Computed values

Compound	System	Functional	Remark	Result
H atom elimination from InHI upon gas-phase electron capture to leave the InI⁻ anion	-	B2GP-PLYP-D3(BJ)//ωB97X-D3(BJ)	not checked against measurements	thermochemical reaction threshold ΔE(0 K) 0.09 eV
baddeleyite-type hafnium oxide	substitutional ruthenium on the hafnium site, charge -3, spin 1/2, about C1 symmetry, nucleus: O with 3 Hf at 2.02 to 2.12 Å, 2.99 Å from the atom with the most spin	HSE06	this charge is never the stable one	isotropic ¹⁷O HFCC -11.6 MHz; axial component of the ¹⁷O hyperfine tensor, (A∥ − A_iso)/2 -3.23 MHz; ¹⁷O nuclear quadrupole coupling e²Qq/h 1.12 MHz; asymmetry parameter of the electric-field-gradient (EFG) tensor 0.44; net unpaired spin inside the atomic Voronoi polyhedron 0.025 electrons; s-orbital spin population in the atom's PAW sphere 0.001 electrons
dicobalt hexacarbonyl tert-butylacetylene adsorbed on Si(111), with one H on each top Si atom	coverage 0.87 per nm², intact	r2SCAN+rVV10	-	energy cost of deforming the surface to its adsorbed geometry 0.01 eV; deformation energy of the adsorbate 0.00 eV; interaction energy between the distorted adsorbate and distorted surface -0.62 eV; non-local van der Waals contribution to the adsorption energy -0.56 eV
gas-phase reaction AlMe2(tBu) → AlHMe2 + Me2C=CH2	-	CCSD(T)//PBE0-D3(BJ)	not checked against measurements	reaction enthalpy at 298 K 84.6 kJ/mol
the reaction SiF2CH3* → SiFCH3* + F* on Ni-terminated δ-Ni2Si(100) (axes b < a < c)	-	harmonic transition-state theory on RPBE//rev-vdW-DF2	-	log10 of the forward rate constant in s⁻¹ at 200 °C 3.2; log10 of the forward rate constant in s⁻¹ at 300 °C 5.0; log10 of the forward rate constant in s⁻¹ at 400 °C 6.2; log10 of the reverse rate coefficient in s⁻¹ per surface site at 300 °C, for unit coverages of the reacting species 11.2
amorphous SiO2 film surface with an areal OH density of 4.1/nm²	MoO2Cl2 adsorbed on a full inhibitor layer of trimethoxy(propyl)silane (bound by Si(nPr)(OMe)3 + H* → SiC5H13O2* + CH4O; 2.8 per nm²), less one molecule per cell,, lateral cell area: 1.45 nm²	transition-state theory on ωB97M-V//r2SCAN+rVV10	not checked against measurements; one patch of a glass that a learned potential made; the slab has a lower form; with estimated vibrations	Arrhenius desorption activation energy of the intact molecule at 400 °C 0.85 eV; log10 of the molecular desorption rate constant in s⁻¹ at 250 °C 9.3; log10 of the molecular desorption rate constant in s⁻¹ at 400 °C 11.2; log10 of the molecular desorption rate constant in s⁻¹ at 550 °C 12.3
hexagonal gallium nitride	complex of a gallium vacancy and substitutional iron on the gallium site, most stable configuration on the diffusion path	r2SCAN	a rival form or path lies close; the supercell may bias an open shell's anisotropy; not checked against measurements	lowest principal value of the defect elastic dipole, q = -3, Fermi energy at the valence-band maximum (expansion positive) 4.0 eV; intermediate principal value of the force dipole tensor (elastic dipole, positive for dilation of the crystal) in the -3 charge state, EF at the valence band top 4.7 eV; largest principal elastic dipole component, q = -3, Fermi level referenced to and set at the VBM (positive sign for lattice dilation) 9.7 eV
amorphous MoO3 with 4.1 OH/nm² (model of the native oxide on Mo)	inhibitor layer of butanal (bound by butanal → C4H8O*), lateral cell area: 1.46 nm²	optB88-vdW//r2SCAN+rVV10	r2SCAN+rVV10 missed its lab check on layers' densities and losses; one patch of a glass that a learned potential made; some protons have moved; this layer may not form	differential reaction energy per molecule between coverages of 4.1 and 4.8 nm⁻² -0.64 eV; differential reaction energy per molecule between coverages of 4.8 and 5.5 nm⁻² 0.20 eV
a-Al2O3 surface, no adsorbates	reaction AlCl3(PMe3)* + PMe3(g) → AlCl3(PMe3)2* at a top Al atom (originally bonded to 3 O), lateral cell area of 1.11 nm²	RPBE//r2SCAN+rVV10	not checked against measurements; a state may be metastable; one patch of a glass that a learned potential made	reaction energy of ligand uptake 1.02 eV
wurtzite AlN with 16.7% Sc on the cation sublattice, the Sc atoms occupying only every other basal plane	Al40Sc8N48 cell at zero stress, uniform ferroelectric switching through the h-BN-like structure	HSE06 on r2SCAN+rVV10 geometries	not checked against measurements	ferroelectric switching barrier 154.5 meV per formula unit
gaseous SeCl(NH2)	-	PBE0-D3(BJ)	-	central-atom-to-ligand Se-Cl distance 2.202 Å; central-atom-to-ligand Se-N distance 1.783 Å; intrinsic atomic orbital (IAO) charge of the central Se atom 0.44 e; central-atom Se charge from Bader charge analysis 0.72 e
(0001) face of ruthenium with 25% of its hcp hollows filled by oxygen in a 2×2 superstructure	N atom (in N2; bonded to N) of reacted N2O (split into N2 (on Ru) and O (on Ru)), θ = 0.99 nm⁻²	r2SCAN ΔSCF on r2SCAN+rVV10 geometries	other products may be lower	N 1s XPS peak position on a Fermi-referenced binding-energy scale calibrated with one measured line 398.86 eV